HSE06 run on Ti3NSe (Cmcm), (110)-oriented surface, 12.2 Å film finished: work function = 3.50 eV
HSE06 run on Zr2TaC2N (P3m1), (11-20)-oriented surface, 4.8 Å film finished: work function = 3.43 eV
PBEsol run on LaAl2C2 (P-3m1), (10-11)-oriented surface, 5.5 Å film finished: work function = 2.26 eV
rev-vdW-DF2 run on TiCu2Al4 (R3m), (11-20)-oriented surface, 7.0 Å film finished: work function = 3.98 eV
r2SCAN run on LaBi2Sb2 (Cmcm), (010) surface, 13.7 Å film finished: work function = 4.09 eV
r2SCAN+SOC run on Zr2Ta3Si4 (P2_1/c), (010)-oriented surface, 6.8 Å film finished: work function = 3.62 eV
r2SCAN run on Ti2TaIr, (110) film, about 9 Å thick, with Rh for the outermost Ir finished: work function = 4.35 eV
r2SCAN+rVV10 run on V4Fe5Al (P4/mmm), (110)-oriented surface, 6.0 Å film (remark: doubtful) finished: work function = 4.75 eV